Calculated properties

* Ir atom dissolved interstitially in amorphous AlN, q = 0, cell-to-cell mean: r2SCAN+rVV10 on r2SCAN geometries (remark: not checked against measurements; a learned potential made the glass; a lower path may be missing) migration barrier over 10 Å from the lowest-energy site 3.79 eV
* TaN (space group P-6m2), (10-10) cleavage through a layer of substitutional Pd on Ta sites, WC-type, Pd at 2.95 atoms/nm² (1 per 4 primitive cells of the plane), neutral cell, cleavage between planes 1.70 Å apart, N outermost on one fracture face and Ta on the other: r2SCAN (remark: not checked against measurements; r2SCAN probably overstates the clean faces' magnetism) rigid ΔW_sep per Pd atom (doped minus pure crystal) -4.53 eV, critical cleavage stress σ_c for rigid separation 42.9 GPa, relative change in maximum cleavage stress compared with the pristine crystal -31.8 %
* one additional C atom incorporated in an amorphous TaN matrix, averaged over structural models, ZPE neglected: RPBE on rescaled r2SCAN geometries (remark: not checked against measurements; the glass itself settled at a site, which makes this unsure; a most stable site has a host atom moved to another place, and a lower one may have been missed; a learned potential made the glass) per-atom solution energy at the ground-state site, relative to diamond -0.86 eV
* the gas-phase dissociative ionization e⁻ + As(NEtMe)2(OH) → As(NEtMe)2⁺ + OH + 2 e⁻: PBE0-D3(BJ)//ωB97X-D3(BJ) (remark: not checked against measurements) minimum energy thermochemically required for the reaction at 0 K 9.23 eV